Computed values

Within HSE06 on r2SCAN geometries, Ge-doped GaN (P63mc, 6.25% of N sites substituted, 2.7×10²¹ cm⁻³) (neutral dopants arranged periodically, fixed undoped r2SCAN cell, without spin-orbit interaction) (remark: not checked against measurements; the valence band edge is ill-defined) is found to have a calculated mean energy of the minority-spin Ge p level in the gap (above the valence band edge) of 0.91 eV, a calculated bottom of the minority-spin Ge p level in the gap (above the valence band edge) of 0.47 eV, a calculated top of the minority-spin Ge p level in the gap (above the valence band edge) of 1.38 eV, a filling of the minority-spin Ge p level in the gap of 100 % and a share on Ge of the minority-spin Ge p level in the gap of 32 %.